DFT results

Formula	Space group	Case	Functional	Remark	Result
rhombohedral Ga3Al2N2As3	R3m, no. 160	(11-20) face, 7.3 Å slab	PBEsol	-	mean nearest-neighbour distance 2.143 Å; separation of the film's two opposite outermost atomic planes 7.012 Å; shortest interatomic contact 1.840 Å
cubic ZnGaBi	F-43m, no. 216	(110) face, 4.6 Å slab	PBEsol	-	mean nearest-neighbour distance 2.558 Å; separation of the film's two opposite outermost atomic planes 3.031 Å; shortest interatomic contact 2.447 Å
monoclinic Sc6S5	C2/m, no. 12	(110) face, 10.3 Å slab	r²SCAN	-	mean nearest-neighbour distance 2.497 Å; separation of the film's two opposite outermost atomic planes 9.117 Å; shortest interatomic contact 2.426 Å
cubic Ni6Zn2C	Fm-3m, no. 225	(111) face, 12.5 Å slab	r²SCAN	-	mean nearest-neighbour distance 2.003 Å; separation of the film's two opposite outermost atomic planes 10.68 Å; shortest interatomic contact 1.831 Å
CoSn	-	(10-10) film, about 10 Å thick, with Si for the outermost Sn	PBEsol	-	mean nearest-neighbour distance 2.431 Å; thickness t measured between outermost atomic centres 7.342 Å; substituent–host nearest-neighbor distance in the film 2.303 Å
ErOs2Si2	I4/mmm	(100) surface, 6.2 Å film	PBEsol	-	mean nearest-neighbour distance 2.507 Å; separation of the film's two opposite outermost atomic planes 4.236 Å; shortest interatomic contact 2.319 Å
tetragonal RhPdBi4	P4/mmm, no. 123	(101) face, 7.7 Å slab	r²SCAN	-	mean nearest-neighbour distance 2.862 Å; separation of the film's two opposite outermost atomic planes 5.761 Å; shortest interatomic contact 2.843 Å
Sc4PtNi2Au	R-3m	(10-10) surface, 6.6 Å film	r²SCAN	-	mean nearest-neighbour distance 2.655 Å; separation of the film's two opposite outermost atomic planes 5.255 Å; shortest interatomic contact 2.483 Å
orthorhombic Al2GeO5	Cmcm, no. 63	(001) face, 4.7 Å slab	HSE06	-	mean nearest-neighbour distance 1.758 Å; separation of the film's two opposite outermost atomic planes 3.146 Å; shortest interatomic contact 1.692 Å
orthorhombic Ba2SeTe	Pmmn, no. 59	(100) face, 11.9 Å slab	HSE06	-	mean nearest-neighbour distance 3.261 Å; separation of the film's two opposite outermost atomic planes 9.813 Å; shortest interatomic contact 3.155 Å
orthorhombic NbW3Mo	Fmm2, no. 42	(010) face, 4.5 Å slab	r²SCAN	-	mean nearest-neighbour distance 2.578 Å; separation of the film's two opposite outermost atomic planes 2.431 Å; shortest interatomic contact 2.500 Å
trigonal InAlAs2	P3m1, no. 156	(11-20) face, 16.6 Å slab	HSE06	-	mean nearest-neighbour distance 2.492 Å; separation of the film's two opposite outermost atomic planes 15.31 Å; shortest interatomic contact 2.415 Å
Sn2S3Te	Pmc21	sheet, 2 layers	r2SCAN+D3(BJ)	-	mean nearest-neighbour distance 2.628 Å; thickness t measured between outermost atomic centres 9.646 Å; average spacing between neighboring layers 6.340 Å
trigonal Ni2AuInSb	P3m1, no. 156	(11-20) face, 8.5 Å slab	r²SCAN	-	mean nearest-neighbour distance 2.573 Å; separation of the film's two opposite outermost atomic planes 6.697 Å; shortest interatomic contact 2.462 Å
tetragonal LaPdCuSn2	P4/nmm, no. 129	(100) face, 6.7 Å slab	r²SCAN	-	mean nearest-neighbour distance 2.749 Å; separation of the film's two opposite outermost atomic planes 4.911 Å; shortest interatomic contact 2.555 Å
monoclinic ZnMoO4	C2/c, no. 15	nanosheet, 2-layer	r2SCAN+rVV10	-	mean nearest-neighbour distance 1.829 Å; thickness t measured between outermost atomic centres 10.61 Å; average spacing between neighboring layers 6.168 Å
hexagonal LaPtBi	P63mc, no. 186	(11-20) face, 7.1 Å slab	r²SCAN	-	mean nearest-neighbour distance 2.842 Å; separation of the film's two opposite outermost atomic planes 5.248 Å; shortest interatomic contact 2.771 Å
Hf2ZrCoCu2Al3	Amm2	(010) surface, 11.1 Å film	r²SCAN	-	mean nearest-neighbour distance 2.480 Å; separation of the film's two opposite outermost atomic planes 9.723 Å; shortest interatomic contact 2.350 Å
orthorhombic Nb2Mo3Si10	Fmmm, no. 69	(010) face, 8.0 Å slab	r²SCAN	-	mean nearest-neighbour distance 2.510 Å; separation of the film's two opposite outermost atomic planes 6.285 Å; shortest interatomic contact 2.494 Å
tetragonal BaZnTiSe4	P4/nbm, no. 125	(101) face, 9.6 Å slab	HSE06	-	mean nearest-neighbour distance 2.497 Å; separation of the film's two opposite outermost atomic planes 9.372 Å; shortest interatomic contact 2.327 Å
Cs2CuBrCl6	I4/mmm	(100) surface, 3.7 Å film	r²SCAN	-	mean nearest-neighbour distance 2.527 Å; separation of the film's two opposite outermost atomic planes 3.072 Å; shortest interatomic contact 2.186 Å
tetragonal Y4Sc3	I4/mmm, no. 139	(101) face, 13.6 Å slab	PBEsol	-	mean nearest-neighbour distance 3.212 Å; separation of the film's two opposite outermost atomic planes 13.22 Å; shortest interatomic contact 3.047 Å
BaVSn2F8	P-1	(010) surface, 11.0 Å film	r²SCAN	-	mean nearest-neighbour distance 2.119 Å; separation of the film's two opposite outermost atomic planes 9.714 Å; shortest interatomic contact 2.013 Å
tetragonal CaSc4Ni5	P4/mmm, no. 123	(110) face, 9.0 Å slab	r²SCAN	-	mean nearest-neighbour distance 2.570 Å; separation of the film's two opposite outermost atomic planes 7.568 Å; shortest interatomic contact 2.426 Å
rhombohedral BiSbTe3	R3m, no. 160	nanosheet, 2-layer	r2SCAN+D3(BJ)	-	mean nearest-neighbour distance 3.056 Å; thickness t measured between outermost atomic centres 17.88 Å; average spacing between neighboring layers 10.43 Å
MnFe3CoNi	P4mm	(110) surface, 5.2 Å film	PBEsol	doubtful	mean nearest-neighbour distance 2.400 Å; separation of the film's two opposite outermost atomic planes 3.660 Å; shortest interatomic contact 2.337 Å
scheelite-type KTcO4	-	(001) face, 12.6 Å slab	r²SCAN	-	mean nearest-neighbour distance 1.889 Å; separation of the film's two opposite outermost atomic planes 11.35 Å; shortest interatomic contact 1.704 Å
rhombohedral WTi2VC4	R3m, no. 160	(11-20) face, 7.5 Å slab	r²SCAN	-	mean nearest-neighbour distance 2.019 Å; separation of the film's two opposite outermost atomic planes 6.228 Å; shortest interatomic contact 1.891 Å
cubic YGa3	Pm-3m, no. 221	(111) face, 12.2 Å slab	r²SCAN	-	mean nearest-neighbour distance 2.893 Å; separation of the film's two opposite outermost atomic planes 9.969 Å; shortest interatomic contact 2.750 Å
rhombohedral MgHg3S3Se	R3m, no. 160	(11-20) face, 10.4 Å slab	r²SCAN	-	mean nearest-neighbour distance 2.496 Å; separation of the film's two opposite outermost atomic planes 9.261 Å; shortest interatomic contact 2.384 Å
AuAsTe	P21/c	(100) surface, 12.3 Å film	PBEsol	-	mean nearest-neighbour distance 2.618 Å; separation of the film's two opposite outermost atomic planes 9.895 Å; shortest interatomic contact 2.566 Å
tetragonal VCr2Mn	I4/mmm, no. 139	(100) face, 10.0 Å slab	PBEsol	-	mean nearest-neighbour distance 2.372 Å; separation of the film's two opposite outermost atomic planes 8.027 Å; shortest interatomic contact 2.284 Å